GaInO4Zn (R3m, No. 160), aluminum-on-indium substitution (Al_In) by HSE06 (remark: this charge state isn't settled) -> nearest-neighbor Al-O distance (charge state +2) 1.83 Å, off-center displacement of Al (charge state +2) 0.29 Å, nearest-neighbor Al-O distance (charge state 0) 1.99 Å, off-center displacement of Al (charge state 0) 0.01 Å
restructured clean β-Si3N4(0001) after N-to-Cl exchange of 2.0 N nm⁻² at 3 Cl per N removed, 1.50 nm² surface cell by r²SCAN+rVV10 (remark: a rebuilt layer, which a real surface needn't reach) -> HOMO level of the slab's upper half relative to vacuum -7.03 eV, conduction band edge of the slab's upper half on the absolute (vacuum) scale -2.03 eV
one Y atom on unsupported monolayer h-BN with one missing B atom, in its adsorbed configuration by r²SCAN+rVV10 -> Bader charge of Y 1.95 e, Hirshfeld atomic spin moment, Y 0.00 μB, total magnetic moment 0 μB, r_min(Y–N) 2.09 Å
Al(CH3)Br* dissociation into AlBr* and CH3* on Mo(110) by harmonic transition-state theory on r²SCAN+rVV10//rev-vdW-DF2 (remark: the same calculation in rev-vdW-DF2 missed its lab check on barriers; the barrier may be far too high, as the path may not begin at the reactant's lowest pose; no saddle, as the path falls straight to the products) -> log₁₀(k_−1/s⁻¹), reverse step, per site with θ = 1 for each reacting adsorbate, T = 300 °C 7.1
amorphous SiO2 with 4.1×10¹⁴ OH/cm², reaction Ru(chd)(CO)3 → Ru(chd)(CO)2* + CO (Ru(chd)(CO)3 = tricarbonyl(1,3-cyclohexadiene)ruthenium), 1.45 nm² surface unit cell, gas-phase pressure of 10 Pa by transition-state theory on rev-vdW-DF2//r²SCAN+rVV10 (remark: not checked against measurements; one patch of a glass that a learned potential made; the slab has a lower form; with estimated vibrations) -> Arrhenius activation energy for desorption of the gaseous product at 250 °C 0.08 eV, log10 k in s⁻¹ for the product desorption step at 250 °C 12.7
monoclinic HfO2, carbon-on-oxygen substitution (C_O), most stable geometry for each charge state by r2SCAN (remark: the supercell may bias an open shell's anisotropy; not checked against measurements) -> rate of change of the formation energy with equibiaxial tensile strain in (001), charge +1, Fermi level at the top of the valence band -87 meV/%, linear coefficient of E_f(ε) for uniaxial stress in the [100] direction, ε > 0 in tension, charge state +1, εF at the VBM -16 meV/%
amorphous In-Ga-Zn oxide (In:Ga:Zn = 1:2:1), O atom (bonded to 2 In and 1 Ga; 2.92 Å from the defect) at an O vacancy holding one H (charge +1; as H on metal; the missing O was bonded to 1 In, 2 Ga and 1 Zn; nearest metals Ga at 1.8 Å, Ga at 2.1 Å, In at 2.2 Å, Zn at 2.4 Å and Zn at 3.6 Å) by HSE06 on r²SCAN geometries (remark: such values missed their lab check; a learned potential made the glass) -> ¹⁷O NMR quadrupolar coupling parameter C_Q 4.42 MHz
gaseous SnH2(CO)⁻, doublet, anion of: carbonyldihydridotin by ωB97X-D3(BJ) -> zero point energy (ZPE) 0.458 eV, minimum harmonic frequency ω_min 98 cm⁻¹, highest harmonic frequency 1828 cm⁻¹
MoSi2 (I4/mmm), Ru on Si's site by r²SCAN + defect scattering theory (remark: not checked against measurements; only the initial slope, as a whole at.% may add far less) -> Δρ0,avg/c in the dilute limit 89.0 μΩ cm per at.%, a-axis residual resistivity per atomic percent in the dilute limit 74.3 μΩ cm per at.%, c-axis residual resistivity per atomic percent in the dilute limit 119 μΩ cm per at.%
amorphous Al2O3 with 7.2×10¹⁴ OH/cm², pentanenitrile adsorbed, 1.11 nm² surface unit cell, gas-phase pressure of 10 Pa by transition-state theory on rev-vdW-DF2//r²SCAN+rVV10 (remark: not checked against measurements; one patch of a glass that a learned potential made; the slab has a lower form) -> log10 of the fractional coverage of physisorbed or chemisorbed intact molecules in equilibrium with the gas at 250 °C, not counting reactions -4.1
bare Cu(111) surface, reaction AlEt3 → C6H14Al* + H* (by C-H scission; AlEt3 = triethylaluminium), 0.88 nm² supercell by rev-vdW-DF2//r²SCAN+rVV10 (remark: not checked against measurements) -> ΔEr for forming the adsorbed products from the non-interacting reactants, with the surface annealed -0.59 eV
F-terminated Si(110) (one F per surface Si atom), etch step (*Si)(*SiF)2SiF + HF(g) → (*Si)(*SiF)SiF2 + *SiHF (HF breaking the Si-Si chain bond), 1.25 nm² surface cell by r²SCAN+rVV10 (remark: its k-points omit Γ, so the gap may be too wide) -> slab valence band maximum (VBM) including surface states, relative to vacuum, before reaction -7.01 eV, energy of the lowest unoccupied state of the initial slab, referenced to vacuum -5.02 eV
single H2O inserted into amorphous In-Ga-Zn oxide (4:2:3 cation ratio) as an intact molecule or an OH pair, at a site beside a void where it rests at charge 0 as two hydroxyls, with O bonded to Zn at 2.02 Å, In at 2.18 Å, In at 2.43 Å, and O bonded to Zn at 2.01 Å, Zn at 2.07 Å, In at 2.42 Å, Fermi level at the conduction band minimum, against water vapour by r2SCAN (remark: a learned potential made the glass; not checked against measurements, and a related check on crystals missed; without dispersion; one site in one model) -> energy required to form the defect in charge state 0 -0.88 eV
one Cd atom on free-standing graphene with a six-atom hole (one ring) by HSE06+rVV10 on r²SCAN+rVV10 geometries (remark: the same calculation in r2SCAN+rVV10 missed its lab check) -> adsorption energy at the most stable site, relative to the isolated atom (positive = bound) 3.31 eV, energy of the most strongly bound site measured from the adatom state on the pristine sheet -3.14 eV
C(CH3)(NCH3)N(CH3)SiH ring adsorbed on Ir(111) by rev-vdW-DF2 (remark: a bond is so stretched that an adsorbate may be little more than its pieces; some starts fell apart, so it may be short-lived) -> internal Si-N bond length of the adsorbate 1.84 Å
hexagonal La2O3, oxygen divacancy (V_O–V_O), charge -2, spin 1, on the O site with 6 La at a mean 2.73 Å and the O site with 4 La at a mean 2.39 Å, about Cs symmetry, nucleus: La with 6 O at 2.41 to 3.05 Å, with the most spin by PBEsol on HSE06 geometries -> site spin magnetisation (Voronoi-cell integration) 0.417 electrons
dissociation step *CoH(PF3)3 → *CoH(PF3)2 + *PF3 on the (110) facet of CoAl terminated by both Al and Co by harmonic transition-state theory on RPBE//rev-vdW-DF2 (remark: may include the slab's own magnetism; a lower path, on which other bonds change too, may exist; a reactant or product has no intact minimum) -> log₁₀(k_−1/s⁻¹), reverse step, per site with θ = 1 for each reacting adsorbate, T = 300 °C 2.2
In(NMe2)3 adsorbed on bare wurtzite ZnO(10-10), molecularly adsorbed at 0.54 per nm² by r²SCAN+rVV10 (remark: not checked against measurements; counts from the monomer, though the vapour can be largely dimers) -> adsorption energy, negative when adsorption is favourable -4.50 eV
a-Al2O3/a-InGaZn4O7 interface with a nearby oxygen vacancy, 0.1 Å from interface 1 in a-Al2O3, coordinated by 2 Al and 2 Zn by HSE06 (remark: one site in one model) -> net magnetic moment (spin only) in charge state 0 0.00 μB, minimum zinc–zinc separation across the vacancy in the 0 charge state 2.55 Å
amorphous 2:1:1 indium-gallium-zinc oxide, Zn atom (neighbours O at 1.91, 2.02, 2.02 and 2.08 Å; nearest metal In at 3.10 Å; 2.41 Å from the defect) at interstitial H (charge +1; as a hydroxyl; nearest metals Zn at 2.4 Å, In at 2.6 Å, Zn at 2.6 Å, Ga at 2.7 Å and In at 2.8 Å) by r2SCAN (remark: such values missed their lab check; a learned potential made the glass; includes a lasting rearrangement of the glass) -> QCC C_Q for Zn-67 21.7 MHz, EFG asymmetry parameter η 0.54
gaseous Mo(NtBu)2(NMe2)2, name: bis(tert-butylimido)bis(dimethylamido)molybdenum by ωB97M-V//ωB97X-D3(BJ) -> Mo(4d) character of the attached electron's orbital at the anion's equilibrium geometry 62 %, N(2p) character of the attached electron's orbital at the anion's equilibrium geometry 23 %, root-mean-square radius of the excess electron's orbital at the optimized anion geometry 1.8 Å
bare Ru(0001) surface, reaction [C2F3O2]* + Ru(tmm)(CO)3 → [C2F3O2]Ru(tmm)(CO)2* + CO (Ru(tmm)(CO)3 = tricarbonyl(trimethylenemethane)ruthenium) at a full inhibitor layer of CF3COOH (bound by CF3COOH → C2O2F3* + ½ H2; 6.3 per nm²), 1.57 nm² surface unit cell, gas-phase pressure of 10 Pa by transition-state theory on optB88-vdW//r²SCAN+rVV10 (remark: not checked against measurements; a higher saddle may lie on the way; a spectator ligand has slipped on or left its metal; with estimated vibrations) -> activation energy of the reaction from the adsorbed state, from the local Arrhenius slope at 250 °C 2.93 eV, log k (base 10, k in s⁻¹) for the surface reaction from the adsorbed state at 250 °C -15.7, common logarithm of the rate coefficient for the reverse process (per second) at 250 °C 7.6, log10 of the reaction probability per impingement at T = 250 °C -30.1
FeSi-type RuSi (P213, No. 198), bromine-on-silicon substitution (Br_Si) by r²SCAN with HSE06 band edges (remark: an unsure finite-size correction; spin-orbit coupling matters here, and is left out; a level near a band edge may be too shallow; may be too deep; only probably shallow; this method missed its lab check) -> (0/1+) defect level above the top of the valence band 0.65 eV, (0/1+) defect level below the bottom of the conduction band 0.09 eV
an interstitial O2 molecule in amorphous In-Ga-Zn oxide (In:Ga:Zn = 1:3:6), at a site beside a void where it rests at charge 0 as a triplet O2 molecule, with O bonded to Zn at 2.43 Å, and O bonded to no metal by HSE06 (remark: a learned potential made the glass; not checked against measurements, and a related check on crystals missed; one site in one model) -> (2-/0) defect level below the bottom of the conduction band 0.63 eV, (1-/0) defect level below the bottom of the conduction band 0.96 eV, (2-/1-) defect level below the bottom of the conduction band 0.30 eV